First-principles data

Q: What does r2SCAN give for GeSb2Se4 (space group I-4m2, no. 119) (under 1 GPa pressure)?
A: The lattice constant a is 5.665 Å, the lattice constant c is 11.18 Å, the density is 5.850 g/cm³, the mean distance to the nearest neighbour is 2.802 Å, the shortest distance from Se to its first shell of neighbours is 2.762 Å and the longest distance from Se to its first shell of neighbours is 2.836 Å.

Task: estimate the HSE06 result for CsBr (caesium bromide) (space group Fm-3m, no. 225) (in the CsCl lattice).
Answer: calculated smallest direct gap 5.718 eV
In the lab, unstrained CsBr (Pm-3m) shows a band gap of 7.3 eV.

Task: estimate the PBEsol result for GdCl3 (space group P63/m) (-1% uniaxial strain along [0001]).
Answer: lattice constant a 7.357 Å, lattice constant c 4.004 Å, density 4.664 g/cm³, mean distance to the nearest neighbour 2.780 Å, shortest distance from Gd to its first shell of neighbours 2.780 Å and longest distance from Gd to its first shell of neighbours 2.916 Å
Measurements on unstrained GdCl3 (hexagonal, P63/m) find a = 7.36, c = 4.11 Å and a density of 4.52 g/cm³ (273 K).

Task: estimate the PBEsol result for TaNb2CN2 (space group C2, no. 5) (remark: doubtful: it includes the strain energy of another functional's geometry).
Answer: energy of formation -1.08 eV per atom

Task: estimate the PBE result for Y2ScAlN4 (space group Pmm2, no. 25) (in the Y2GaAlN4 lattice).
Answer: hole mass (harmonic mean over directions) 0.358 m_e

Task: estimate the r2SCAN result for MnP-type nickel monosilicide (under 6 GPa pressure).
Answer: density of states within about 0.2 eV of the Fermi level 0.244 states/eV per atom

Task: estimate the PW91 result for ordered Hf0.25Ti0.75O2 (space group Cm, no. 8).
Answer: volume 12.8 Å³ per atom

Q: What does r2SCAN give for tetragonal double perovskite Sr2CdWO6 (space group I4/m)?
A: The lattice constant a is 5.724 Å, the lattice constant c is 8.326 Å, the density is 6.910 g/cm³, the mean distance to the nearest neighbour is 2.082 Å and the shortest distance from W to another atom is 1.917 Å.

Task: estimate the PBEsol result for CsAg3O2 (space group P-3m1, no. 164) ((0001)-plane biaxial strain: +1.6%).
Answer: calculated smallest direct gap 1.565 eV

Task: estimate the PET-MAD-S 1.6 (machine-learned potential) result for Si (elemental silicon) (space group C2/m, no. 12) (uniaxially strained by +2.4% along [100]).
Answer: lowest optical phonon at the zone centre (negative if imaginary) 115.7 cm⁻¹

Task: estimate the PBE result for Ba2Pd4PGe3 (space group P4mm).
Answer: density 7.392 g/cm³, mean distance to the nearest neighbour 2.757 Å, lattice constant a 4.476 Å, lattice constant c 10.64 Å and mean distance from the Ge site to its 5 nearest neighbours 2.614 Å

Q: What does PBE+D3(BJ) give for MgZn2O3 (space group P3m1) (+0.75% biaxial strain in the (0001) plane)?
A: The energy relative to the unstrained cell is 0.953 meV/atom and the mean in-plane stress, positive in tension is 1.816 GPa.

Q: What does MACE-MPA-0 (machine-learned potential) give for rock salt ZrSe?
A: The volume is 20.6 Å³ per atom.

Q: What does PBE give for FeCoNi2B4 (space group Pmm2) (+3% shear strain between [100] and [010])?
A: The density of states within about 0.2 eV of the Fermi level is 0.453 states/eV per atom, the spin polarisation near the Fermi level is 2.84 %, the largest spin moment on one atom is 1.222 μB, the energy relative to the unstrained cell is 3.377 meV/atom and the shear stress is 4.514 GPa.

Q: What does PBE give for SnPbSi (space group P3m1, no. 156) (remark: doubtful: it includes the strain energy of another functional's geometry)?
A: The energy of formation is 0.28 eV per atom.

Q: What does optB88-vdW give for scheelite SrWO4 (space group I41/a) (remark: doubtful)?
A: The hole mass (harmonic mean over directions) is 2.446 m_e.